At the r²SCAN+U level, Tl₄FeF₆ in P4/mnc shows a first-neighbor distance r(Fe–F) of 1.99 Å and a first-neighbor distance r(Tl–F) of 2.62 Å.

According to r2SCAN, Ta₂NbW₃ in Cmmm has an E_form of -0.08 eV atom⁻¹.

At the r²SCAN+rVV10 level, C₃₂H₂₂O₂ in P1̄ shows a V_zz(O) of -17.8 ×10²¹ V/m², an EFG asymmetry parameter η at the O site of 0.36, an absolute value of eQV_zz/h at the oxygen nucleus of 11.0 MHz and an O NQR frequency ν_NQR (highest line) of 3.23 MHz.

At the r2SCAN level, γ-Mg₂GeO₄ shows a density of states effective mass for electrons of 0.35 m0, a 300 K effective density of conduction-band states N_C of 5.3e+18 per cm³, an E_CB2 − E_CB1 of 1.45 eV, a m_h* of 2.5 m0, a valence band DOS mass of 8.1 m0 and a valence band effective density of states N_v at 300 K of 5.8e+20 per cm³.

At the r²SCAN+U+rVV10 level, Cr(NH₃)F₃ in Aem2 shows a m_e* of 1.30 m0.

According to r2SCAN, Tb₂ErN₃ in P3̄m1 (remark: 4f levels left out) has an E_above_hull of 5 meV per atom and a crystal density of 9.98 g/cc.

According to r²SCAN+U, CsSrCrF₆ in Imma has a density of states effective mass for electrons of 5.9 m0, a 300 K effective density of conduction-band states N_C of 3.6e+20 per cm³, an energy separation to the next conduction band of the same spin of 0.84 eV, a valence band DOS mass of 22 m0, a valence band effective density of states N_v at 300 K of 2.7e+21 per cm³ and a separation of the two highest valence bands in the VBM spin channel of 0.29 eV.

According to r2SCAN, BaZn₂H₆ in C2/m has a first-neighbor distance r(Zn–H) of 1.58 Å and a first-neighbor distance r(Ba–H) of 2.73 Å.

According to r²SCAN+rVV10, C₆H₁₃CdNO₉ in P2₁ has an average Bader charge of N of -1.20 e, an average Bader charge of H of 0.42 e, an average Bader charge of Cd of 1.42 e, an average Bader charge of C of 0.93 e and an average Bader charge of O of -1.25 e.

According to r²SCAN+U, BiNiO₃ in R3 has a Bi 6s projected DOS at the Fermi level (states/eV per Bi atom) of 0.062, a Bi 6p projected DOS at the Fermi level (states/eV per Bi atom) of 0.014, a Ni 3d projected DOS at the Fermi level (states/eV per Ni atom) of 0.11 and an O 2p projected DOS at the Fermi level (states/eV per O atom) of 0.18.

According to r²SCAN+rVV10, AgIn₄AlTe₈ in P4̄2m has an energy separation ΔE to the next valence band of 0.00 eV.

At the r²SCAN+rVV10 level, Cs2NaDyCl6 in Fm-3m shows a density of states effective mass for electrons of 3.5 m0, a 300 K effective density of conduction-band states N_C of 1.6e+20 per cm³, an E_CB2 − E_CB1 of 0.00 eV, a m_h* of 2.4 m0, a valence band DOS mass of 8.9 m0 and a valence band effective density of states N_v at 300 K of 6.6e+20 per cm³.